Calculated properties

crystal & system & functional & remark & result \\
\hline
Si3N4 & recoiling Si atom, β-Si3N4 structure, bonded to 4 N, 182-atom cell at 0 K, kicked along [-0.23 -0.31 0.54 1], 41° from pointing at a bonded neighbour, on a line that passes 0.8 Å from the N atom 3.8 Å ahead & r2SCAN molecular dynamics & - & max. PKA displacement (E_PKA = 11.9 eV) 1.47 Å; max. PKA displacement (E_PKA = 14.3 eV) 1.58 Å; max. PKA displacement (E_PKA = 17.2 eV) 1.71 Å; max. PKA displacement (E_PKA = 20.6 eV) 1.86 Å; max. PKA displacement (E_PKA = 24.8 eV) 2.05 Å; max. PKA displacement (E_PKA = 29.7 eV) 2.31 Å \\
hydroxylated α-Al2O3(0001), with 15.3 bridging OH per nm² & Cl atom (in Cl4Ta; bonded to Ta; accepting an H bond from O; one of 4 alike) of the adsorbed product of the step O-H* + TaCl5 → O-TaCl4* + HCl, coverage 0.73 per nm² & r2SCAN ΔSCF on r2SCAN+rVV10 geometries & not checked against measurements; the product may have lower forms & Cl 2p3/2 XPS chemical shift from gas-phase TaCl5 (reference averaged over its chemically distinct Cl atoms bonded to Ta) -3.52 eV; initial-state part of the Cl 2p3/2 shift (relative to Cl bonded to Ta in gaseous TaCl5, the mean over its unlike such atoms) -2.70 eV; final-state (screening) part of the Cl 2p3/2 shift (relative to Cl bonded to Ta in gaseous TaCl5, the mean over its unlike such atoms) -0.82 eV \\
α-cristobalite SiO2(101) with 4.9 single silanols per nm² & Hf atom (in HHfI2S; bonded to S and 2 I, and to 2 O of the surface) of the adsorbed product of the step O-HfI3* + H2S → O-HfI2(SH)* + HI (earlier: HfI4 binds at O-H and loses I as HI), coverage 0.61 per nm² & r2SCAN ΔSCF on r2SCAN+rVV10 geometries & its lab check passed, but had no case like this; its calibration, in a metal, may not carry over; the product may have lower forms; less sure for a transition metal in a compound & BE(Hf 4f7/2) relative to E_vac of the surface prior to adsorption (single-line experimental calibration) 22.73 eV \\
Mo2N(001) slab (β phase, Mo/N termination) with CH3CH2CH2 adsorbed & - & RPBE//rev-vdW-DF2 & the same calculation in rev-vdW-DF2 missed its lab check & formation energy w.r.t. CH4(g) + H2(g) 2.35 eV \\
amorphous indium-gallium oxide (3:1 In:Ga) & In atom (neighbours O at 2.09, 2.15, 2.17, 2.24 and 2.39 Å; H at 1.82 Å; nearest metal In at 3.20 Å; 1.82 Å from the defect) at interstitial H (charge -1; as H on metal; nearest metals In at 1.8 Å, In at 1.9 Å, Ga at 2.8 Å, Ga at 3.0 Å and Ga at 3.7 Å) & DFT (r2SCAN) & not checked against measurements; a learned potential made the glass; usually not the lowest form at this charge; without the cell's charged background, about 0.2 eV higher per unit of positive charge; with the core hole its sign may differ & initial-state In 1s core-level binding energy shift relative to the In average in the defect-free film -0.26 eV; initial-state In 1s core-level binding energy shift relative to the same atom in the defect-free structure -0.44 eV \\
monoclinic gallium sesquioxide & point defect H_i, charge +1, Cs symmetry, local vibrational mode: the 2nd highest of 3, a bend or wag of H across its bond to O & DFT (r2SCAN) & - & fraction of the mode's kinetic energy localized on the defect's H atom 0.96; modal KE fraction (O neighbour, 1.06 Å from defect H) 0.03 \\
gas-phase ion-pair dissociation e⁻ + NHCl → NCl⁺ + H⁻ + e⁻ & - & ωB97M-V//ωB97X-D3(BJ) & not checked against measurements & thermodynamic threshold (T = 0 K) 13.36 eV \\
gas-phase dissociation 1-C6H12 → CH2CHCH2CH2 + C2H5 & parent molecule: 1-hexene & r2SCAN-D4//ωB97X-D3(BJ) & not checked against measurements & bond dissociation energy at 0 K 3.32 eV \\
Si(110) surface with all other surface sites capped by H & reaction SiH4(g) → SiH3* + H* (dissociative adsorption) at two bonded surface atoms (bare Ge and bare Ge), in-plane supercell area 1.25 nm² & r2SCAN+rVV10 & this method missed its lab check on barriers & activation barrier relative to the adsorbed state 0.67 eV; transition-state energy relative to the separated reactants 0.36 eV; reverse activation barrier Ea(rev) 2.10 eV; overall activation energy, largest rise from any state to a later one 0.67 eV \\
pristine NiSi(010) in the Pnma setting with b as the smallest lattice parameter & C atom (in CH3; bonded to 3 H, and to Si of the surface) of reacted Pt(MeCp)Me3 (split into C8H13Pt (on Si) and CH3 (on Si)), adsorbed at an areal density of 0.89/nm² & RPBE ΔSCF on r2SCAN+rVV10 geometries & not checked against measurements; the thin slab distorts; the surface is metastable, as it has a lower form; other products may be lower & C 1s core-level shift (CLS) referenced to C bonded to 3 H and Pt in a free MeCpPtMe3 molecule, with the adsorbate-free substrate's work function added -1.03 eV \\
gas-phase dissociation ZnEt(NEtMe)⁻ → ZnEt⁻ + NEtMe & - & ωB97M-V//ωB97X-D3(BJ) & not checked against measurements; the ion is at best metastable & 0 K dissociation energy 1.81 eV \\
a 3-layer stack of WS2 in AbA BcB AbA stacking & sites lettered from the bottom, anions in capitals & r2SCAN+rVV10 & not checked against measurements & average electrostatic potential at the atoms of layer 2 relative to those of layer 1 (layers numbered from the bottom) -46.2 mV; interlayer charge transfer (electrons moving from layer 1 up to layer 2) 1.62 ×10¹² cm⁻²; average electrostatic potential at the atoms of layer 3 relative to those of layer 2 (layers numbered from the bottom) 46.2 mV; interlayer charge transfer (electrons moving from layer 2 up to layer 3) -1.62 ×10¹² cm⁻² \\
Cu + Sb system (two neutral atoms in free space) & zero of energy at infinitely separated atoms, lowest electronic state obtained & scalar-relativistic r2SCAN & not checked against measurements & interaction energy at a separation of 2.2 Å -2.040 eV \\
gaseous RuH2(C2H5)Cp(CO) & - & ωB97X-D3(BJ) & a species has a lower, rearranged form & μ_tot 2.80 D \\
a-Si2N2O & reaction Si-N + HF → Si-F + H-N of one molecule with one Si-N bond, one typical 1.75 Å Si–N bond, bonded neighbours: 2 O and 2 N for the target Si, 3 Si for the outgoing N, whose back-bonds lie at 131° and 132° to the bond & r2SCAN+rVV10 & this method missed its lab check on reaction energies; a learned potential made the glass & ΔEr with respect to the isolated gas molecule and the empty glass host (exothermic if < 0) -0.13 eV \\
diamond (carbon) & point defect Gd_C, q = -1, without phonon-carrier scattering & PBEsol (partly with r2SCAN force constants) + T-matrix and Boltzmann transport & the same calculation in r2SCAN missed its lab check on dopants that give free carriers; from a small supercell, whose images affect the defect strongly & lattice thermal conductivity κL (300 K, 1e17 defects/cm³) 2210 W/m-K; lattice thermal conductivity (LTC) with 1 × 10^18 defects/cm^3 at room temperature 2000 W/m-K; phonon thermal conductivity at room temperature and a defect density of 1 × 10¹⁹ cm⁻³ 1300 W/m-K; lattice thermal conductivity κL (300 K, 1e20 defects/cm³) 352 W/m-K; κ_lat(300 K) at a defect concentration of 1×10²¹ cm⁻³ 59.2 W/m-K \\